Simulation summary

crystal & space group & system & functional & remark & result \\
\hline
CrB-type YGe & Cmcm & r2SCAN-relaxed structure, c < a < b & PBEsol + Boltzmann transport with a constant relaxation time & the same calculation in r2SCAN missed its lab check on Hall coefficients for a constant mean free path; a component's sign depends on the scattering that is assumed; so anisotropic that a polycrystal's value can lie far from the mean & ordinary weak-field Hall coefficient at 295 K (negative if electron-like) (field along a) -0.370 ×10⁻¹⁰ m³/C; ordinary weak-field Hall coefficient at 295 K (negative if electron-like) (field along b) 5.41 ×10⁻¹⁰ m³/C; ordinary weak-field Hall coefficient at 295 K (negative if electron-like) (field along c) 8.17 ×10⁻¹⁰ m³/C; ordinary weak-field Hall coefficient at 295 K (negative if electron-like) (averaged over directions) 4.40 ×10⁻¹⁰ m³/C \\
La5Pb3P & P63/mcm & r2SCAN structure & r2SCAN with spin–orbit coupling + Boltzmann transport with a constant mean free path & the same calculation in r2SCAN missed its lab check; its Fermi surface is small, so slight doping could change this greatly; the mean Hall coefficient's sign depends on the scattering that is assumed & ordinary weak-field Hall coefficient at 295 K (negative if electron-like) (field along a) -58.5 ×10⁻¹⁰ m³/C; ordinary weak-field Hall coefficient at 295 K (negative if electron-like) (field along c) -479 ×10⁻¹⁰ m³/C; ordinary weak-field Hall coefficient at 295 K (negative if electron-like) (averaged over directions) -199 ×10⁻¹⁰ m³/C \\
Ni$_{2}$SrP$_{2}$ & I4/mmm & after r2SCAN structural relaxation & PBEsol + Boltzmann transport with a constant mean free path & the same calculation in r2SCAN missed its lab check; a component's sign depends on the scattering that is assumed; so anisotropic that a polycrystal's value can lie far from the mean & ordinary weak-field Hall coefficient at 295 K (negative if electron-like) (field along a) -0.250 ×10⁻¹⁰ m³/C; ordinary weak-field Hall coefficient at 295 K (negative if electron-like) (field along c) 0.438 ×10⁻¹⁰ m³/C; ordinary weak-field Hall coefficient at 295 K (negative if electron-like) (averaged over directions) -0.021 ×10⁻¹⁰ m³/C \\
Pb$_{3}$Lu & Pm$\bar{3}$m & - & r2SCAN + Boltzmann transport with electron-phonon scattering & this method missed its lab check on Hall coefficients for a constant mean free path; the phonons aren't converged & ordinary weak-field Hall coefficient at 295 K (negative if electron-like) 0.687 ×10⁻¹⁰ m³/C; phonon-limited Hall mobility at 295 K 2.2 cm²/(V s) \\
rocksalt zirconium mononitride & - & - & RPBE + Boltzmann transport with electron-phonon scattering & the same calculation in r2SCAN missed its lab check on Hall coefficients for a constant mean free path; the phonons aren't converged & ordinary weak-field Hall coefficient at 295 K (negative if electron-like) -1.40 ×10⁻¹⁰ m³/C; phonon-limited Hall mobility at 295 K 10 cm²/(V s) \\
BiPb$_{3}$Pt & P4$_{2}$/mnm & after r2SCAN structural relaxation & r2SCAN with spin–orbit coupling + Boltzmann transport with a constant mean free path & the same calculation in r2SCAN missed its lab check; without dispersion, so weakly bound layers or chains may lie too far apart; the mean Hall coefficient's sign depends on the scattering that is assumed & ordinary weak-field Hall coefficient at 295 K (negative if electron-like) (field along a) -0.560 ×10⁻¹⁰ m³/C; ordinary weak-field Hall coefficient at 295 K (negative if electron-like) (field along c) -5.25 ×10⁻¹⁰ m³/C; ordinary weak-field Hall coefficient at 295 K (negative if electron-like) (averaged over directions) -2.12 ×10⁻¹⁰ m³/C \\
NiTaP$_{2}$ & Pnma & relaxed using the r2SCAN functional, b the shortest axis and c the longest & r2SCAN + Boltzmann transport with a constant mean free path & this method missed its lab check & ordinary weak-field Hall coefficient at 295 K (negative if electron-like) (field along a) 12.3 ×10⁻¹⁰ m³/C; ordinary weak-field Hall coefficient at 295 K (negative if electron-like) (field along b) 3.58 ×10⁻¹⁰ m³/C; ordinary weak-field Hall coefficient at 295 K (negative if electron-like) (field along c) 2.53 ×10⁻¹⁰ m³/C; ordinary weak-field Hall coefficient at 295 K (negative if electron-like) (averaged over directions) 6.13 ×10⁻¹⁰ m³/C \\
C15 Be$_{2}$Cu & - & after r2SCAN structural relaxation & r2SCAN + Boltzmann transport with a constant relaxation time & this method missed its lab check on Hall coefficients for a constant mean free path; the mean Hall coefficient's sign depends on the scattering that is assumed & ordinary weak-field Hall coefficient at 295 K (negative if electron-like) -0.214 ×10⁻¹⁰ m³/C \\
Sn$_{3}$AuBa & I4mm & after r2SCAN structural relaxation & r2SCAN + Boltzmann transport with a constant mean free path & this method missed its lab check; so anisotropic that a polycrystal's value can lie far from the mean & ordinary weak-field Hall coefficient at 295 K (negative if electron-like) (field along a) 13.6 ×10⁻¹⁰ m³/C; ordinary weak-field Hall coefficient at 295 K (negative if electron-like) (field along c) 7.58 ×10⁻¹⁰ m³/C; ordinary weak-field Hall coefficient at 295 K (negative if electron-like) (averaged over directions) 11.6 ×10⁻¹⁰ m³/C \\
CaCu4In & F-43m & r2SCAN structure & HSE06 + Boltzmann transport with a constant relaxation time & the same calculation in r2SCAN missed its lab check on Hall coefficients for a constant mean free path; the mean Hall coefficient's sign depends on the scattering that is assumed & ordinary weak-field Hall coefficient at 295 K (negative if electron-like) -0.625 ×10⁻¹⁰ m³/C \\
Cd$_{2}$Sr & Imma & r²SCAN geometry, a < b < c setting & r2SCAN + Boltzmann transport with a constant mean free path & this method missed its lab check; the bands' parts of the mean Hall coefficient nearly cancel, so unequal scattering could change even its sign & ordinary weak-field Hall coefficient at 295 K (negative if electron-like) (field along a) -2.27 ×10⁻¹⁰ m³/C; ordinary weak-field Hall coefficient at 295 K (negative if electron-like) (field along b) 2.39 ×10⁻¹⁰ m³/C; ordinary weak-field Hall coefficient at 295 K (negative if electron-like) (field along c) 0.784 ×10⁻¹⁰ m³/C; ordinary weak-field Hall coefficient at 295 K (negative if electron-like) (averaged over directions) 0.301 ×10⁻¹⁰ m³/C \\
Rh2MoO6 & P42/mnm & r2SCAN structure & PBEsol + Boltzmann transport with a constant relaxation time & the same calculation in r2SCAN missed its lab check on Hall coefficients for a constant mean free path; it has a gap, or nearly one, in some functional, so may be no metal; the mean Hall coefficient's sign depends on the scattering that is assumed & ordinary weak-field Hall coefficient at 295 K (negative if electron-like) (field along a) -0.830 ×10⁻¹⁰ m³/C; ordinary weak-field Hall coefficient at 295 K (negative if electron-like) (field along c) 0.864 ×10⁻¹⁰ m³/C; ordinary weak-field Hall coefficient at 295 K (negative if electron-like) (averaged over directions) -0.265 ×10⁻¹⁰ m³/C \\
Sc3Rh5B2 & P4/mbm & r2SCAN structure & LAK + Boltzmann transport with a constant relaxation time & the same calculation in r2SCAN missed its lab check on Hall coefficients for a constant mean free path; so anisotropic that a polycrystal's value can lie far from the mean & ordinary weak-field Hall coefficient at 295 K (negative if electron-like) (field along a) 5.04 ×10⁻¹⁰ m³/C; ordinary weak-field Hall coefficient at 295 K (negative if electron-like) (field along c) 12.1 ×10⁻¹⁰ m³/C; ordinary weak-field Hall coefficient at 295 K (negative if electron-like) (averaged over directions) 7.40 ×10⁻¹⁰ m³/C \\
indium monotelluride-II & - & after r2SCAN structural relaxation & PBEsol + Boltzmann transport with a constant relaxation time & the same calculation in r2SCAN missed its lab check on Hall coefficients for a constant mean free path; without dispersion, so weakly bound layers or chains may lie too far apart & ordinary weak-field Hall coefficient at 295 K (negative if electron-like) -3.48 ×10⁻¹⁰ m³/C \\
In$_{3}$Lu$_{5}$ & P6$_{3}$/mcm & after r2SCAN structural relaxation & r2SCAN + Boltzmann transport with a constant relaxation time & this method missed its lab check on Hall coefficients for a constant mean free path; a lower, magnetic state may exist; a component's sign depends on the scattering that is assumed & ordinary weak-field Hall coefficient at 295 K (negative if electron-like) (field along a) -1.58 ×10⁻¹⁰ m³/C; ordinary weak-field Hall coefficient at 295 K (negative if electron-like) (field along c) 4.25 ×10⁻¹⁰ m³/C; ordinary weak-field Hall coefficient at 295 K (negative if electron-like) (averaged over directions) 0.360 ×10⁻¹⁰ m³/C \\
CuNi$_{2}$Ti & Pmmn & axes a < c < b & r2SCAN + Boltzmann transport with electron-phonon scattering & this method missed its lab check on Hall coefficients for a constant mean free path; so anisotropic that a polycrystal's value can lie far from the mean & ordinary weak-field Hall coefficient at 295 K (negative if electron-like) (field along a) 2.32 ×10⁻¹⁰ m³/C; ordinary weak-field Hall coefficient at 295 K (negative if electron-like) (field along b) -1.56 ×10⁻¹⁰ m³/C; ordinary weak-field Hall coefficient at 295 K (negative if electron-like) (field along c) 0.224 ×10⁻¹⁰ m³/C; ordinary weak-field Hall coefficient at 295 K (negative if electron-like) (averaged over directions) 0.327 ×10⁻¹⁰ m³/C; phonon-limited Hall mobility at 295 K (from the means over directions) 2.3 cm²/(V s) \\
Pd2Be & I4/mmm & r2SCAN structure & r2SCAN with spin–orbit coupling + Boltzmann transport with a constant mean free path & the same calculation in r2SCAN missed its lab check; a component's sign depends on the scattering that is assumed & ordinary weak-field Hall coefficient at 295 K (negative if electron-like) (field along a) -0.808 ×10⁻¹⁰ m³/C; ordinary weak-field Hall coefficient at 295 K (negative if electron-like) (field along c) 0.731 ×10⁻¹⁰ m³/C; ordinary weak-field Hall coefficient at 295 K (negative if electron-like) (averaged over directions) -0.295 ×10⁻¹⁰ m³/C \\
LiZrSe2 & P-3m1 & r2SCAN structure & r2SCAN with spin–orbit coupling + Boltzmann transport with a constant relaxation time & the same calculation in r2SCAN missed its lab check on Hall coefficients for a constant mean free path; the lattice has imaginary phonons at 295 K in one or more functionals; so anisotropic that a polycrystal's value can lie far from the mean & ordinary weak-field Hall coefficient at 295 K (negative if electron-like) (field along a) -0.247 ×10⁻¹⁰ m³/C; ordinary weak-field Hall coefficient at 295 K (negative if electron-like) (field along c) -2.71 ×10⁻¹⁰ m³/C; ordinary weak-field Hall coefficient at 295 K (negative if electron-like) (averaged over directions) -1.07 ×10⁻¹⁰ m³/C \\
RhGe4 & P3121 & r2SCAN structure & PBEsol + Boltzmann transport with a constant mean free path & the same calculation in r2SCAN missed its lab check; so anisotropic that a polycrystal's value can lie far from the mean & ordinary weak-field Hall coefficient at 295 K (negative if electron-like) (field along a) 7.01 ×10⁻¹⁰ m³/C; ordinary weak-field Hall coefficient at 295 K (negative if electron-like) (field along c) 20.7 ×10⁻¹⁰ m³/C; ordinary weak-field Hall coefficient at 295 K (negative if electron-like) (averaged over directions) 11.6 ×10⁻¹⁰ m³/C \\
Cs5Cd2Tl11 & Amm2 & r2SCAN structure, axes a < c < b & PBEsol + Boltzmann transport with a constant relaxation time & the same calculation in r2SCAN missed its lab check on Hall coefficients for a constant mean free path; so anisotropic that a polycrystal's value can lie far from the mean & ordinary weak-field Hall coefficient at 295 K (negative if electron-like) (field along a) 13.9 ×10⁻¹⁰ m³/C; ordinary weak-field Hall coefficient at 295 K (negative if electron-like) (field along b) 21.9 ×10⁻¹⁰ m³/C; ordinary weak-field Hall coefficient at 295 K (negative if electron-like) (field along c) 14.1 ×10⁻¹⁰ m³/C; ordinary weak-field Hall coefficient at 295 K (negative if electron-like) (averaged over directions) 16.6 ×10⁻¹⁰ m³/C \\
PtBiSe & P2$_{1}$3 & after r2SCAN structural relaxation & HSE06 + Boltzmann transport with a constant relaxation time & the same calculation in r2SCAN missed its lab check on Hall coefficients for a constant mean free path; the mean Hall coefficient's sign depends on the scattering that is assumed & ordinary weak-field Hall coefficient at 295 K (negative if electron-like) -5.49 ×10⁻¹⁰ m³/C \\
Ir$_{3}$Li & Imm2 & DFT-r2SCAN optimised structure, a$_{0}$ < c$_{0}$ < b$_{0}$ & HSE06 + Boltzmann transport with a constant relaxation time & the same calculation in r2SCAN missed its lab check on Hall coefficients for a constant mean free path & ordinary weak-field Hall coefficient at 295 K (negative if electron-like) (field along a) 2.01 ×10⁻¹⁰ m³/C; ordinary weak-field Hall coefficient at 295 K (negative if electron-like) (field along b) 0.474 ×10⁻¹⁰ m³/C; ordinary weak-field Hall coefficient at 295 K (negative if electron-like) (field along c) 1.94 ×10⁻¹⁰ m³/C; ordinary weak-field Hall coefficient at 295 K (negative if electron-like) (averaged over directions) 1.48 ×10⁻¹⁰ m³/C \\
OsW$_{2}$B$_{2}$ & Pnnm & r2SCAN-relaxed structure, c < a < b & PBEsol + Boltzmann transport with a constant mean free path & the same calculation in r2SCAN missed its lab check; the mean Hall coefficient's sign depends on the scattering that is assumed & ordinary weak-field Hall coefficient at 295 K (negative if electron-like) (field along a) 0.450 ×10⁻¹⁰ m³/C; ordinary weak-field Hall coefficient at 295 K (negative if electron-like) (field along b) 1.31 ×10⁻¹⁰ m³/C; ordinary weak-field Hall coefficient at 295 K (negative if electron-like) (field along c) -0.106 ×10⁻¹⁰ m³/C; ordinary weak-field Hall coefficient at 295 K (negative if electron-like) (averaged over directions) 0.551 ×10⁻¹⁰ m³/C \\
Hf2PbC & P63/mmc & r2SCAN structure & r2SCAN with spin–orbit coupling + Boltzmann transport with a constant mean free path & the same calculation in r2SCAN missed its lab check; so anisotropic that a polycrystal's value can lie far from the mean & ordinary weak-field Hall coefficient at 295 K (negative if electron-like) (field along a) -4.49 ×10⁻¹⁰ m³/C; ordinary weak-field Hall coefficient at 295 K (negative if electron-like) (field along c) -1.38 ×10⁻¹⁰ m³/C; ordinary weak-field Hall coefficient at 295 K (negative if electron-like) (averaged over directions) -3.45 ×10⁻¹⁰ m³/C \\
A15 RhNb$_{3}$ & - & after r2SCAN structural relaxation & HSE06 + Boltzmann transport with a constant mean free path & the same calculation in r2SCAN missed its lab check & ordinary weak-field Hall coefficient at 295 K (negative if electron-like) 1.27 ×10⁻¹⁰ m³/C \\
Ni$_{2}$BaP$_{2}$ & I4/mmm & after r2SCAN structural relaxation & HSE06 + Boltzmann transport with a constant mean free path & the same calculation in r2SCAN missed its lab check; a component's sign depends on the scattering that is assumed; so anisotropic that a polycrystal's value can lie far from the mean & ordinary weak-field Hall coefficient at 295 K (negative if electron-like) (field along a) -1.25 ×10⁻¹⁰ m³/C; ordinary weak-field Hall coefficient at 295 K (negative if electron-like) (field along c) 0.368 ×10⁻¹⁰ m³/C; ordinary weak-field Hall coefficient at 295 K (negative if electron-like) (averaged over directions) -0.713 ×10⁻¹⁰ m³/C \\
CuBaSb & P6$_{3}$/mmc & after r2SCAN structural relaxation & r2SCAN + Boltzmann transport with a constant relaxation time & this method missed its lab check on Hall coefficients for a constant mean free path; without dispersion, so weakly bound layers or chains may lie too far apart; its Fermi surface is small, so slight doping could change this greatly; it has a gap, or nearly one, in some functional, so may be no metal; the mean Hall coefficient's sign depends on the scattering that is assumed; so anisotropic that a polycrystal's value can lie far from the mean & ordinary weak-field Hall coefficient at 295 K (negative if electron-like) (field along a) 266 ×10⁻¹⁰ m³/C; ordinary weak-field Hall coefficient at 295 K (negative if electron-like) (field along c) 863 ×10⁻¹⁰ m³/C; ordinary weak-field Hall coefficient at 295 K (negative if electron-like) (averaged over directions) 465 ×10⁻¹⁰ m³/C \\
hexagonal BaZrSe3 & P63/mmc & r2SCAN structure & PBEsol + Boltzmann transport with a constant mean free path & the same calculation in r2SCAN missed its lab check; without dispersion, so weakly bound layers or chains may lie too far apart; its Fermi surface is small, so slight doping could change this greatly; it has a gap, or nearly one, in some functional, so may be no metal; the mean Hall coefficient's sign depends on the scattering that is assumed; may not be converged & ordinary weak-field Hall coefficient at 295 K (negative if electron-like) (field along a) -115 ×10⁻¹⁰ m³/C; ordinary weak-field Hall coefficient at 295 K (negative if electron-like) (field along c) 191 ×10⁻¹⁰ m³/C; ordinary weak-field Hall coefficient at 295 K (negative if electron-like) (averaged over directions) -12.8 ×10⁻¹⁰ m³/C \\
Pd8In2Se & P4/mmm & r2SCAN structure & HSE06 + Boltzmann transport with a constant relaxation time & the same calculation in r2SCAN missed its lab check on Hall coefficients for a constant mean free path & ordinary weak-field Hall coefficient at 295 K (negative if electron-like) (field along a) 1.37 ×10⁻¹⁰ m³/C; ordinary weak-field Hall coefficient at 295 K (negative if electron-like) (field along c) 2.77 ×10⁻¹⁰ m³/C; ordinary weak-field Hall coefficient at 295 K (negative if electron-like) (averaged over directions) 1.84 ×10⁻¹⁰ m³/C \\
Ta$_{5}$As$_{4}$ & I4/m & after r2SCAN structural relaxation & r2SCAN with spin–orbit coupling + Boltzmann transport with a constant relaxation time & the same calculation in r2SCAN missed its lab check on Hall coefficients for a constant mean free path; so anisotropic that a polycrystal's value can lie far from the mean & ordinary weak-field Hall coefficient at 295 K (negative if electron-like) (field along a) 3.41 ×10⁻¹⁰ m³/C; ordinary weak-field Hall coefficient at 295 K (negative if electron-like) (field along c) -26.6 ×10⁻¹⁰ m³/C; ordinary weak-field Hall coefficient at 295 K (negative if electron-like) (averaged over directions) -6.58 ×10⁻¹⁰ m³/C \\
Ni$_{2}$ScSi$_{2}$ & I4/mmm & after r2SCAN structural relaxation & r2SCAN + Boltzmann transport with a constant mean free path & this method missed its lab check & ordinary weak-field Hall coefficient at 295 K (negative if electron-like) (field along a) 1.04 ×10⁻¹⁰ m³/C; ordinary weak-field Hall coefficient at 295 K (negative if electron-like) (field along c) -0.159 ×10⁻¹⁰ m³/C; ordinary weak-field Hall coefficient at 295 K (negative if electron-like) (averaged over directions) 0.640 ×10⁻¹⁰ m³/C \\
Pd$_{2}$Nb & Immm & r²SCAN geometry, a < b < c setting & PBEsol + Boltzmann transport with a constant relaxation time & the same calculation in r2SCAN missed its lab check on Hall coefficients for a constant mean free path; the mean Hall coefficient's sign depends on the scattering that is assumed; so anisotropic that a polycrystal's value can lie far from the mean & ordinary weak-field Hall coefficient at 295 K (negative if electron-like) (field along a) 0.425 ×10⁻¹⁰ m³/C; ordinary weak-field Hall coefficient at 295 K (negative if electron-like) (field along b) -1.31 ×10⁻¹⁰ m³/C; ordinary weak-field Hall coefficient at 295 K (negative if electron-like) (field along c) 0.380 ×10⁻¹⁰ m³/C; ordinary weak-field Hall coefficient at 295 K (negative if electron-like) (averaged over directions) -0.167 ×10⁻¹⁰ m³/C \\